Computed values

Formula, Symmetry, Method, net magnetization [Bohr magnetons per atom]
hexagonal CuCr₂O₄H, "P-6m2, no. 187", r²SCAN+U, 0.0
monoclinic Mn₂Pt₃Ga, "C2/m, no. 12", r2SCAN, 0.7
tetragonal Zr₄FeAu, "P4/mcc, no. 124", r2SCAN, 0.0
cubic MnRuPtAl, "F-43m, no. 216", r2SCAN, 0.0
monoclinic Ag₃InCl₈, "C2/m, no. 12", r²SCAN+rVV10, 0.1
orthorhombic Ba₄Ir, "Fdd2, no. 43", r2SCAN, 0.1
trigonal SrCeInCl₆, "P-31c, no. 163", r²SCAN+U, 0.1
orthorhombic Cs₃Pu₂Br₇, "Cmmm, no. 65", r²SCAN+rVV10, 1.0
tetragonal MoCr₂Ge, "P4₂/mmc, no. 131", r2SCAN, 0.0
Ca3MnO4, C2/m, r²SCAN+U, 0.0
monoclinic KIn₂UBr₈, "P2/m, no. 10", r²SCAN+rVV10, 0.0
tetragonal TiCoPdSn, "I-4m2, no. 119", r2SCAN, 0.3